crystal & symmetry & system & functional & remark & result \\
\hline
tetragonal Y3TiRu4 & P4/mmm, No. 123 & - & DFT-r2SCAN & - & cell volume per atom 18.1 Å³ per atom \\
La3ScS6 & P3m1 & - & r2SCAN+SOC & - & hole effective mass (harmonic mean over directions) 0.621 m0 \\
tetragonal MgAu2Ga & P4/mmm, No. 123 & - & DFT-PBEsol & - & formation energy -0.38 eV atom⁻¹ \\
Sn3Se2I2 & C2/m & on the lattice of Sn3S2I2 & r2SCAN+rVV10 & - & nearest-neighbor distance averaged over all atoms 2.899 angstrom; Se-site bond length averaged over the 5 nearest neighbours 2.886 angstrom \\
monoclinic ordered MgSnP1.5As0.5 & C2, No. 5 & +2.25% biaxial (001) strain at constant perpendicular cell length & DFT (LDA) & - & total energy per atom referenced to zero strain 10.41 meV/atom; average in-plane stress (tensile positive) 2.801 GPa \\
K3NaTe2 & P-4m2 & - & DFT-PBEsol & without LO-TO splitting & top zone-centre optical mode 153 cm⁻¹ \\
trigonal ordered NbW0.5Mo0.5C2 & P3m1, No. 156 & - & DFT (LDA) & - & formation energy -0.22 eV atom⁻¹ \\
orthorhombic AgNCO & Cmcm, No. 63 & (100) in-plane biaxial strain of +1% & DFT (LDA) & doubtful: it relaxed to a cell whose proportions differ from the given one's by over 8% & cell volume per atom 13.0 Å³ per atom \\
AgTaSe3 & Cmcm & - & DFT-r2SCAN & - & cell volume per atom 21.4 Å³ per atom \\
Pt5Rh & P4/mmm & - & DFT-PBEsol & - & ρλ perpendicular to the c-axis 3.918 10⁻¹⁶ Ω m²; bulk resistivity × MFP, c direction 5.610 10⁻¹⁶ Ω m²; Poisson's ratio (Voigt–Reuss–Hill average) 0.366; polycrystalline longitudinal sound velocity 4.473 km/s; polycrystalline transverse sound velocity 2.056 km/s; ΘD (elastic) 281.1 K \\
trigonal Zr3PtSe8 & P-3m1, No. 164 & pressurized to 3 GPa & r2SCAN+D3(BJ) & - & lowest zone-centre optic mode frequency (negative when imaginary) 25.09 cm⁻¹ \\
hexagonal Zr4RuAlC2 & P-6m2, No. 187 & - & r2SCAN+SOC & - & formation energy -0.67 eV atom⁻¹ \\
rhombohedral NaLi2BiBr6 & R-3, No. 148 & (0001) in-plane biaxial strain of +2.25% & PET-MAD-S 1.6+D3(BJ) (machine-learned potential) & - & total energy per atom referenced to zero strain 3.527 meV/atom; average in-plane stress (tensile positive) 0.864 GPa \\
hexagonal BaCdOSe & P63mc, No. 186 & - & DFT-PBEsol & - & K0 51 GPa \\
tetragonal AlY2Sc & P4/mmm, No. 123 & - & DFT-r2SCAN & - & formation energy -0.20 eV atom⁻¹ \\
fluorite-type PtAl2 & Fm-3m & -2.4% uniaxial strain along [001] & DFT (LDA) & - & electronic density of states near the Fermi level (within about 0.2 eV) 0.389 states/eV per atom; mean Fermi speed 9.915 10⁵ m/s; total energy per atom referenced to zero strain 3.130 meV/atom; σ (uniaxial, tension positive) -2.509 GPa \\